Relaxed structures from a DFT study of P on N's site at the threading edge (a-type) dislocation in GaN (P63mc)

They can include metastable forms and reference structures, such as a clean host or a free molecule. Learned potentials proposed many of the starting structures, and made any amorphous part.

The defect in the dipole's cell (Ga340N339P), relaxed in r2SCAN:
680
Lattice="27.1075 0 -0.0001 1.6682 27.6389 -0.0003 0 0 10.3674" pbc="T T T"
Ga 19.481 0.199 0.001
Ga 22.834 0.238 0
Ga 16.125 0.29 0.001
Ga 26.227 0.389 0
Ga 12.728 0.489 0.001
Ga 2.534 0.557 -0.001
Ga 5.941 0.696 -0.001
Ga 9.318 0.67 0
Ga 7.634 3.454 -0.001
Ga 23.851 19.73 0
Ga 18.464 19.752 0.002
Ga 26.844 19.943 0
Ga 15.469 19.966 0.002
Ga 21.13 22.329 0.041
Ga 24.705 22.533 0.002
Ga 17.58 22.568 0.004
Ga 14.215 22.775 -0.001
Ga 19.441 25.138 0.006
Ga 22.842 25.114 0.005
Ga 26.266 25.288 0.002
Ga 16.022 25.351 0.002
Ga 2.554 25.479 0
Ga 12.643 25.553 0
Ga 7.613 17.192 0.078
Ga 21.164 19.182 0.128
Ga 5.823 20.288 0.079
Ga 9.401 20.296 0.08
N 18.025 8.427 1.947
N 21.158 8.382 1.946
N 24.296 8.431 1.945
N 14.93 8.562 1.946
N 27.402 8.572 1.943
N 3.316 8.792 1.934
N 11.914 8.771 1.938
N 6.134 9.186 1.886
N 9.094 9.165 1.889
N 19.626 11.175 1.938
N 22.693 11.173 1.937
N 16.587 11.306 1.939
N 25.738 11.304 1.938
N 1.623 11.534 1.936
N 13.598 11.527 1.938
N 4.557 11.816 1.921
N 10.668 11.804 1.923
N 7.617 11.928 1.917
N 21.158 13.918 1.926
N 18.145 14.032 1.931
N 24.176 14.021 1.929
N 15.178 14.287 1.938
N 27.146 14.281 1.936
N 3.018 14.52 1.932
N 12.203 14.518 1.934
N 6.065 14.636 1.929
N 9.163 14.635 1.93
N 19.676 16.715 1.914
N 22.643 16.697 1.911
N 16.755 17.04 1.937
N 25.564 17.021 1.934
N 1.45 17.246 1.938
N 13.765 17.256 1.94
N 4.509 17.382 1.93
N 10.713 17.387 1.931
N 21.166 19.481 1.92
N 18.425 19.78 1.932
N 23.892 19.757 1.928
N 15.436 19.98 1.941
N 26.878 19.954 1.938
N 2.858 20.093 1.94
N 12.358 20.113 1.943
N 7.613 22.898 1.948
N 19.482 0.175 1.967
N 22.832 0.209 1.966
N 16.128 0.262 1.968
N 26.227 0.35 1.963
N 2.533 0.52 1.964
N 12.73 0.454 1.968
N 9.319 0.645 1.971
N 5.941 0.671 1.97
N 17.841 2.921 1.962
N 21.152 2.893 1.961
N 14.503 3.036 1.964
N 24.48 2.952 1.961
N 0.747 3.084 1.962
N 11.099 3.233 1.969
N 4.167 3.27 1.967
N 7.635 3.443 1.982
N 19.528 5.628 1.956
N 22.786 5.634 1.955
N 16.266 5.699 1.958
N 26.067 5.717 1.956
N 12.964 5.846 1.963
N 2.285 5.873 1.96
N 5.702 6.144 1.972
N 9.56 6.116 1.974
N 7.613 17.381 1.998
N 5.985 20.193 2.005
N 9.239 20.201 2.006
N 21.133 22.318 2.001
N 17.574 22.543 1.968
N 24.712 22.507 1.966
N 28.103 22.704 1.957
N 14.201 22.753 1.96
N 4.309 22.85 1.952
N 10.909 22.882 1.954
N 19.444 25.115 1.976
N 22.841 25.09 1.975
N 16.022 25.319 1.967
N 26.268 25.253 1.965
N 2.56 25.435 1.961
N 12.637 25.518 1.965
N 5.939 25.567 1.962
N 9.285 25.6 1.963
Ga 7.613 19.263 2.539
Ga 19.49 2.025 2.592
Ga 16.151 2.111 2.593
Ga 22.825 2.055 2.591
Ga 26.193 2.186 2.593
Ga 12.765 2.299 2.595
Ga 2.492 2.359 2.594
Ga 5.926 2.53 2.598
Ga 9.337 2.506 2.598
Ga 21.157 4.735 2.591
Ga 17.88 4.763 2.591
Ga 24.444 4.791 2.59
Ga 0.659 4.918 2.59
Ga 14.581 4.876 2.591
Ga 4.054 5.107 2.595
Ga 11.206 5.073 2.596
Ga 7.644 5.308 2.634
Ga 16.431 7.537 2.593
Ga 19.577 7.466 2.592
Ga 22.742 7.472 2.591
Ga 25.897 7.553 2.591
Ga 1.898 7.695 2.592
Ga 13.333 7.673 2.593
Ga 4.909 7.905 2.591
Ga 10.32 7.883 2.593
Ga 21.159 10.213 2.591
Ga 18.069 10.261 2.592
Ga 24.253 10.264 2.591
Ga 15.022 10.403 2.591
Ga 27.307 10.41 2.59
Ga 3.191 10.63 2.586
Ga 12.034 10.614 2.588
Ga 6.112 10.973 2.585
Ga 9.114 10.959 2.587
Ga 19.623 12.995 2.588
Ga 22.694 12.993 2.587
Ga 16.59 13.139 2.589
Ga 25.733 13.134 2.587
Ga 1.603 13.377 2.585
Ga 13.617 13.373 2.586
Ga 4.571 13.626 2.59
Ga 10.652 13.617 2.591
Ga 7.614 13.728 2.588
Ga 21.156 15.72 2.582
Ga 24.19 15.836 2.582
Ga 18.128 15.85 2.583
Ga 15.191 16.133 2.587
Ga 27.132 16.123 2.585
Ga 3.016 16.349 2.585
Ga 12.203 16.349 2.586
Ga 6.048 16.451 2.599
Ga 9.177 16.45 2.599
Ga 19.712 18.521 2.569
Ga 22.607 18.499 2.567
Ga 16.86 18.885 2.59
Ga 25.455 18.862 2.587
Ga 1.356 19.079 2.59
Ga 13.856 19.093 2.592
Ga 4.44 19.203 2.597
Ga 10.782 19.21 2.598
Ga 19.222 21.496 2.578
Ga 23.059 21.462 2.577
Ga 15.814 21.786 2.582
Ga 26.481 21.753 2.58
Ga 2.695 21.917 2.584
Ga 12.516 21.94 2.586
Ga 5.974 22.034 2.596
Ga 9.254 22.043 2.598
Ga 21.138 24.186 2.591
Ga 24.597 24.336 2.588
Ga 17.683 24.377 2.589
Ga 28.012 24.53 2.588
Ga 14.284 24.587 2.59
Ga 4.275 24.681 2.591
Ga 7.617 24.737 2.587
Ga 10.944 24.716 2.592
Ga 19.46 26.976 2.592
Ga 22.828 26.95 2.592
Ga 26.227 27.091 2.592
Ga 16.059 27.163 2.592
Ga 2.527 27.268 2.593
Ga 5.93 27.411 2.591
Ga 9.292 27.448 2.592
Ga 12.659 27.362 2.593
Ga 7.608 8.447 2.717
N 21.158 4.75 4.548
N 17.883 4.777 4.549
N 24.442 4.809 4.547
N 0.653 4.941 4.549
N 16.439 7.532 4.537
N 19.579 7.467 4.539
N 22.74 7.474 4.538
N 25.889 7.551 4.535
N 1.878 7.685 4.53
N 13.352 7.66 4.533
N 4.873 7.88 4.52
N 10.354 7.856 4.523
N 7.606 8.153 4.51
N 18.063 10.249 4.533
N 21.159 10.206 4.532
N 24.257 10.254 4.531
N 15.014 10.383 4.532
N 27.314 10.392 4.53
N 3.2 10.612 4.526
N 12.024 10.594 4.528
N 6.126 10.934 4.503
N 9.099 10.917 4.505
N 19.615 12.979 4.524
N 22.7 12.978 4.524
N 16.573 13.116 4.527
N 25.75 13.113 4.525
N 13.6 13.349 4.53
N 1.619 13.354 4.527
N 4.588 13.607 4.521
N 10.635 13.596 4.523
N 7.614 13.712 4.517
N 21.155 15.696 4.51
N 18.108 15.821 4.515
N 24.21 15.808 4.513
N 15.18 16.109 4.53
N 27.142 16.101 4.528
N 3.027 16.331 4.528
N 12.192 16.33 4.53
N 6.054 16.445 4.524
N 9.17 16.444 4.525
N 22.636 18.443 4.479
N 19.679 18.464 4.482
N 25.448 18.84 4.526
N 16.866 18.862 4.53
N 1.357 19.066 4.536
N 13.855 19.076 4.539
N 4.447 19.196 4.532
N 10.775 19.201 4.533
N 7.613 19.259 4.507
N 2.696 21.927 4.548
N 12.516 21.946 4.549
N 5.978 22.04 4.542
N 9.25 22.047 4.543
N 19.491 2.046 4.556
N 16.149 2.134 4.557
N 22.827 2.079 4.554
N 26.195 2.218 4.553
N 12.762 2.329 4.56
N 2.493 2.393 4.558
N 9.334 2.53 4.568
N 5.927 2.555 4.567
N 14.586 4.894 4.551
N 4.048 5.134 4.558
N 11.209 5.098 4.56
N 7.64 5.32 4.593
N 19.218 21.519 4.566
N 23.063 21.49 4.564
N 15.818 21.793 4.554
N 26.477 21.765 4.552
N 21.137 24.196 4.573
N 17.68 24.408 4.56
N 24.598 24.37 4.558
N 14.28 24.61 4.555
N 28.014 24.56 4.553
N 4.28 24.703 4.553
N 10.94 24.733 4.554
N 7.618 24.757 4.552
N 19.458 26.998 4.563
N 22.829 26.972 4.562
N 26.231 27.124 4.556
N 16.054 27.193 4.559
N 2.531 27.302 4.555
N 5.933 27.44 4.557
N 12.653 27.389 4.56
N 9.292 27.473 4.559
Ga 7.613 17.396 5.11
Ga 6.002 20.184 5.109
Ga 9.222 20.191 5.11
Ga 19.481 0.198 5.185
Ga 22.836 0.236 5.184
Ga 16.123 0.288 5.185
Ga 26.231 0.384 5.184
Ga 12.724 0.485 5.184
Ga 2.535 0.555 5.184
Ga 5.941 0.694 5.183
Ga 9.317 0.669 5.184
Ga 17.841 2.941 5.182
Ga 21.154 2.913 5.182
Ga 24.482 2.976 5.181
Ga 0.747 3.115 5.181
Ga 14.501 3.061 5.182
Ga 4.167 3.305 5.181
Ga 11.097 3.265 5.182
Ga 7.634 3.454 5.183
Ga 19.53 5.637 5.18
Ga 22.785 5.645 5.179
Ga 16.27 5.707 5.178
Ga 26.063 5.729 5.177
Ga 2.278 5.886 5.171
Ga 12.97 5.856 5.174
Ga 9.557 6.14 5.17
Ga 5.705 6.175 5.169
Ga 18.026 8.42 5.182
Ga 21.158 8.378 5.181
Ga 24.296 8.425 5.18
Ga 14.934 8.547 5.182
Ga 27.398 8.559 5.18
Ga 11.921 8.749 5.18
Ga 3.307 8.771 5.178
Ga 6.163 9.132 5.157
Ga 9.062 9.11 5.159
Ga 19.621 11.161 5.182
Ga 22.697 11.16 5.182
Ga 16.576 11.287 5.182
Ga 25.748 11.286 5.18
Ga 1.633 11.512 5.177
Ga 13.587 11.504 5.179
Ga 4.577 11.792 5.173
Ga 10.648 11.778 5.174
Ga 7.616 11.908 5.172
Ga 21.158 13.896 5.18
Ga 18.129 14.007 5.181
Ga 24.191 13.997 5.18
Ga 15.161 14.263 5.178
Ga 27.162 14.258 5.177
Ga 3.033 14.5 5.178
Ga 12.187 14.497 5.18
Ga 6.074 14.629 5.182
Ga 9.153 14.627 5.182
Ga 19.66 16.669 5.179
Ga 22.658 16.655 5.178
Ga 16.745 17.017 5.18
Ga 25.573 17.001 5.178
Ga 1.458 17.226 5.181
Ga 13.757 17.235 5.182
Ga 4.51 17.37 5.191
Ga 10.711 17.373 5.192
Ga 23.857 19.729 5.184
Ga 18.458 19.752 5.186
Ga 26.862 19.942 5.183
Ga 15.451 19.966 5.185
Ga 2.858 20.089 5.186
Ga 12.357 20.106 5.188
Ga 21.129 22.329 5.225
Ga 24.709 22.532 5.186
Ga 17.575 22.566 5.188
Ga 28.101 22.725 5.181
Ga 14.203 22.768 5.182
Ga 4.313 22.864 5.184
Ga 7.614 22.918 5.19
Ga 10.906 22.891 5.185
Ga 19.44 25.137 5.189
Ga 22.843 25.112 5.189
Ga 16.018 25.347 5.186
Ga 26.27 25.285 5.185
Ga 2.564 25.465 5.184
Ga 12.632 25.539 5.184
Ga 5.942 25.593 5.182
Ga 9.284 25.622 5.183
Ga 21.164 19.183 5.309
N 7.613 17.386 7.037
N 5.987 20.192 7.041
N 9.236 20.199 7.042
N 22.832 0.208 7.15
N 26.227 0.349 7.146
N 2.533 0.519 7.148
N 17.841 2.921 7.146
N 21.152 2.893 7.144
N 14.502 3.036 7.148
N 24.48 2.951 7.144
N 0.747 3.084 7.145
N 19.528 5.628 7.139
N 22.786 5.634 7.139
N 16.266 5.699 7.142
N 26.067 5.717 7.14
N 12.964 5.846 7.146
N 2.285 5.874 7.144
N 18.025 8.427 7.13
N 21.158 8.382 7.13
N 24.296 8.431 7.129
N 14.93 8.562 7.129
N 27.402 8.572 7.127
N 3.316 8.792 7.118
N 11.914 8.772 7.121
N 6.134 9.187 7.069
N 9.095 9.166 7.073
N 19.626 11.175 7.121
N 22.693 11.173 7.121
N 16.586 11.307 7.123
N 25.738 11.304 7.121
N 1.624 11.534 7.12
N 13.598 11.528 7.122
N 4.558 11.819 7.103
N 10.668 11.807 7.105
N 7.617 11.93 7.1
N 21.158 13.918 7.11
N 18.144 14.032 7.114
N 24.176 14.021 7.113
N 15.177 14.287 7.121
N 27.146 14.281 7.119
N 3.018 14.523 7.116
N 12.202 14.522 7.118
N 6.069 14.645 7.115
N 9.16 14.644 7.116
N 19.675 16.715 7.098
N 22.644 16.698 7.095
N 16.754 17.04 7.121
N 25.565 17.021 7.118
N 1.454 17.244 7.121
N 13.761 17.255 7.123
N 4.515 17.387 7.133
N 10.707 17.393 7.134
N 21.166 19.482 7.102
N 18.424 19.78 7.115
N 23.893 19.757 7.112
N 15.432 19.979 7.124
N 26.881 19.953 7.12
N 2.866 20.093 7.127
N 12.349 20.113 7.13
N 24.713 22.506 7.149
N 28.104 22.704 7.139
N 4.313 22.844 7.139
N 14.201 22.752 7.142
N 7.613 22.891 7.149
N 10.905 22.875 7.14
N 26.268 25.253 7.148
N 2.562 25.433 7.143
N 12.635 25.515 7.147
N 5.941 25.565 7.145
N 9.283 25.598 7.147
N 19.482 0.175 7.151
N 16.128 0.261 7.151
N 12.729 0.454 7.151
N 9.319 0.645 7.155
N 5.941 0.67 7.153
N 11.099 3.232 7.152
N 4.167 3.27 7.151
N 7.635 3.443 7.165
N 5.703 6.145 7.155
N 9.56 6.116 7.157
N 21.133 22.318 7.184
N 17.573 22.543 7.152
N 19.443 25.114 7.159
N 22.841 25.089 7.159
N 16.022 25.318 7.151
Ga 7.613 19.264 7.49
Ga 22.607 18.5 7.75
Ga 19.49 2.025 7.776
Ga 16.151 2.111 7.776
Ga 22.825 2.055 7.775
Ga 26.193 2.186 7.776
Ga 12.765 2.299 7.778
Ga 2.492 2.359 7.778
Ga 5.926 2.53 7.781
Ga 9.337 2.506 7.782
Ga 21.157 4.735 7.774
Ga 17.88 4.763 7.775
Ga 24.444 4.79 7.774
Ga 0.659 4.918 7.774
Ga 14.581 4.876 7.775
Ga 4.054 5.107 7.778
Ga 11.206 5.073 7.78
Ga 7.644 5.308 7.818
Ga 16.431 7.537 7.776
Ga 19.577 7.466 7.775
Ga 22.742 7.472 7.775
Ga 25.897 7.553 7.775
Ga 1.899 7.696 7.775
Ga 13.333 7.673 7.777
Ga 4.909 7.905 7.774
Ga 10.32 7.883 7.777
Ga 21.159 10.214 7.774
Ga 18.069 10.261 7.775
Ga 24.253 10.264 7.774
Ga 15.022 10.403 7.775
Ga 27.307 10.411 7.773
Ga 3.192 10.632 7.768
Ga 12.033 10.616 7.77
Ga 6.111 10.975 7.768
Ga 9.115 10.96 7.769
Ga 19.623 12.996 7.772
Ga 22.694 12.994 7.771
Ga 16.59 13.139 7.772
Ga 25.733 13.135 7.771
Ga 1.604 13.378 7.769
Ga 13.616 13.375 7.77
Ga 4.574 13.63 7.768
Ga 10.65 13.621 7.769
Ga 7.614 13.729 7.77
Ga 21.156 15.721 7.765
Ga 24.191 15.836 7.766
Ga 18.128 15.851 7.767
Ga 15.188 16.133 7.77
Ga 27.134 16.124 7.769
Ga 3.02 16.351 7.775
Ga 12.199 16.352 7.776
Ga 6.081 16.471 7.763
Ga 9.144 16.47 7.763
Ga 19.712 18.522 7.752
Ga 16.858 18.886 7.772
Ga 25.457 18.863 7.77
Ga 1.361 19.079 7.769
Ga 13.851 19.092 7.772
Ga 4.471 19.226 7.763
Ga 10.75 19.232 7.765
Ga 19.223 21.496 7.761
Ga 23.059 21.461 7.759
Ga 15.814 21.785 7.764
Ga 26.482 21.753 7.762
Ga 2.694 21.917 7.766
Ga 12.516 21.941 7.768
Ga 5.972 21.997 7.761
Ga 9.255 22.006 7.761
Ga 21.138 24.186 7.774
Ga 24.597 24.336 7.772
Ga 17.683 24.377 7.772
Ga 28.013 24.53 7.771
Ga 14.283 24.587 7.772
Ga 4.278 24.677 7.77
Ga 7.617 24.732 7.776
Ga 10.941 24.713 7.771
Ga 22.828 26.95 7.775
Ga 19.46 26.976 7.775
Ga 26.227 27.091 7.775
Ga 16.059 27.163 7.776
Ga 2.528 27.266 7.775
Ga 5.931 27.409 7.775
Ga 9.292 27.447 7.776
Ga 12.658 27.361 7.776
Ga 7.608 8.448 7.899
N 19.491 2.047 9.739
N 16.15 2.135 9.74
N 22.826 2.081 9.738
N 26.192 2.221 9.736
N 12.764 2.332 9.743
N 2.493 2.394 9.741
N 17.883 4.778 9.733
N 21.158 4.75 9.732
N 24.441 4.81 9.731
N 0.652 4.941 9.732
N 14.587 4.894 9.735
N 4.048 5.133 9.742
N 11.21 5.097 9.744
N 16.44 7.532 9.721
N 19.579 7.467 9.722
N 22.74 7.475 9.722
N 25.889 7.551 9.719
N 1.877 7.683 9.713
N 13.354 7.658 9.716
N 4.871 7.876 9.703
N 10.355 7.853 9.707
N 7.606 8.149 9.691
N 18.064 10.249 9.716
N 21.159 10.205 9.716
N 24.257 10.253 9.715
N 15.016 10.382 9.716
N 27.312 10.392 9.713
N 3.195 10.605 9.708
N 12.03 10.587 9.711
N 6.123 10.926 9.686
N 9.101 10.909 9.688
N 19.615 12.979 9.708
N 22.7 12.978 9.707
N 16.575 13.115 9.71
N 25.748 13.112 9.708
N 13.605 13.349 9.713
N 1.615 13.354 9.711
N 4.57 13.583 9.699
N 10.653 13.572 9.701
N 7.614 13.693 9.701
N 21.155 15.695 9.693
N 18.109 15.82 9.699
N 24.208 15.807 9.697
N 15.183 16.107 9.714
N 27.14 16.1 9.711
N 3.024 16.331 9.714
N 12.195 16.33 9.716
N 6.042 16.387 9.707
N 9.183 16.386 9.708
N 22.634 18.442 9.662
N 19.682 18.462 9.665
N 25.437 18.839 9.709
N 16.877 18.86 9.712
N 1.326 19.061 9.715
N 13.886 19.072 9.717
N 4.39 19.217 9.717
N 10.832 19.222 9.718
P 7.615 19.262 9.697
N 19.222 21.52 9.749
N 23.06 21.491 9.747
N 15.826 21.795 9.737
N 26.469 21.766 9.735
N 2.677 21.937 9.731
N 12.534 21.956 9.733
N 5.93 22.082 9.726
N 9.299 22.09 9.727
N 17.683 24.409 9.744
N 24.596 24.371 9.742
N 14.286 24.616 9.739
N 28.009 24.566 9.736
N 4.266 24.732 9.732
N 7.618 24.76 9.737
N 10.954 24.761 9.733
N 19.458 26.999 9.746
N 22.828 26.973 9.745
N 26.228 27.127 9.739
N 16.056 27.196 9.742
N 2.526 27.312 9.738
N 5.934 27.443 9.741
N 12.659 27.398 9.742
N 9.292 27.476 9.742
N 9.334 2.531 9.752
N 5.927 2.556 9.751
N 7.64 5.319 9.777
N 21.138 24.197 9.757
Ga 6.163 9.126 10.341
Ga 9.062 9.104 10.343
Ga 17.842 2.942 10.366
Ga 21.153 2.914 10.366
Ga 24.48 2.978 10.365
Ga 0.746 3.116 10.364
Ga 14.503 3.062 10.365
Ga 4.167 3.305 10.364
Ga 11.098 3.265 10.365
Ga 19.53 5.637 10.364
Ga 22.785 5.646 10.363
Ga 16.271 5.707 10.362
Ga 26.062 5.729 10.36
Ga 2.277 5.885 10.355
Ga 12.971 5.854 10.357
Ga 9.558 6.138 10.354
Ga 5.704 6.173 10.352
Ga 18.027 8.42 10.365
Ga 21.158 8.378 10.365
Ga 24.295 8.425 10.364
Ga 14.935 8.547 10.365
Ga 27.398 8.558 10.363
Ga 11.923 8.745 10.364
Ga 3.305 8.767 10.362
Ga 19.622 11.16 10.366
Ga 22.697 11.159 10.365
Ga 16.577 11.287 10.365
Ga 25.747 11.286 10.364
Ga 1.631 11.511 10.36
Ga 13.589 11.503 10.362
Ga 4.571 11.778 10.358
Ga 10.654 11.764 10.359
Ga 7.616 11.893 10.357
Ga 21.158 13.896 10.364
Ga 18.13 14.007 10.365
Ga 24.19 13.997 10.364
Ga 15.164 14.262 10.362
Ga 27.159 14.258 10.36
Ga 3.03 14.498 10.361
Ga 12.19 14.495 10.362
Ga 6.054 14.583 10.36
Ga 9.173 14.581 10.361
Ga 19.661 16.669 10.362
Ga 22.657 16.654 10.361
Ga 16.748 17.017 10.362
Ga 25.57 17.001 10.361
Ga 1.454 17.226 10.364
Ga 13.76 17.234 10.366
Ga 4.517 17.375 10.356
Ga 10.705 17.379 10.357
Ga 2.806 20.094 10.364
Ga 12.41 20.111 10.365
Ga 28.089 22.731 10.365
Ga 4.28 22.904 10.362
Ga 7.614 22.912 10.358
Ga 10.938 22.931 10.363
Ga 5.941 25.596 10.365
Ga 9.285 25.626 10.366
